* Sc4In3AlN8 (Cm, No. 8): PBEsol (remark: doubtful) conduction-band effective mass 0.46 m₀
* InGa2Al2As5 (R3m, No. 160), (11-20) face, 6.1 Å thin film: LDA ionization energy 5.19 eV
* Ga6PAs2Sb3 (Pm, No. 6), neutral Ga-site vacancy (V_Ga) (site 4 of 6), 24-atom supercell, referenced to the pure elements: PBEsol (remark: doubtful) ΔEf 2.81 eV
* 3R-WS2 (R3m): HSE06@PBE calculated lowest direct bandgap 2.454 eV; vs experiment: smallest direct gap = 2.06 eV (3R, 77 K, A exciton transition energy, exciton binding not added)
* InGaZnO4 (R3m), Pb substituting for Ga, 1 in 4: PBEsol calculated widest gap in the density of states around EF 0.515 eV, calculated ε(lowest unoccupied) − ε(highest occupied) 0.000 eV; vs experiment: undoped InGaZnO4 (phase not stated): band gap = 3.4 eV
* Ge7Si (C2/m), (001) surface, 8.0 Å film, hydrogen-capped: HSE06@PBE calculated electronic band gap 1.74 eV
* NaZnP (P4/nmm, No. 129), (100) face, 6.0 Å thin film: PBE+D3(BJ) (remark: doubtful: it includes the strain energy of another functional's geometry) surface formation energy 0.86 J m-2
* Ti3CrN4 (P4/mmm), neutral Cr-on-Ti antisite (site 2 of 2), 32-atom cell: r2SCAN average displacement of first-nearest-neighbor atoms away from the defect site -0.017 angstrom, max. displacement of host atoms 0.026 angstrom
* NaAlSTe (Pmm2, No. 25), Sb-on-Te substitution (Sb_Te), substitution level 1/8: r2SCAN lattice parameter along the a axis 3.825 angstrom, unit-cell parameter b 4.210 angstrom, unit-cell parameter c 6.974 angstrom, average of the 2 shortest interatomic distances from the doping site 2.627 angstrom, volumetric strain based on volume per atom -0.060 %
* t-BaSnF4: HSE06@PBE calculated widest gap in the density of states around EF 4.364 eV, calculated ε(lowest unoccupied) − ε(highest occupied) 4.364 eV
* MnCo2Pd3Ni6 (Pm, No. 6): PET-OMat-S (machine-learned potential) polycrystalline shear modulus in the Voigt-Reuss-Hill approximation 75.40 GPa, VRH Young's modulus 197.0 GPa, largest normal-mode wavenumber at the simulation cell's Brillouin-zone center 262.0 cm-1
* InGaO3 (R32), Mo substituting for In, 1 in 8: PBE energy of substitution 0.67 eV
* YSc5N6 (Pmmm, No. 47), Hf-on-Sc substitution (Hf_Sc) (site 2 of 3), substitution level 1/10: PBEsol calculated ε(lowest unoccupied) − ε(highest occupied) 0.000 eV
* W2MoSi6 (Fmmm), (100) surface, 6.8 Å film: r2SCAN average nearest-neighbour interatomic distance 2.535 angstrom, slab thickness d between the centres of the outermost atoms 4.585 angstrom, shortest interatomic contact 2.514 angstrom
* MnAlGe, thin film exposing the (001) face, around 12 Å in thickness: PBEsol electron work function 4.62 eV
* Zn5S4Te (I-4m2, No. 119): PBE K0 64 GPa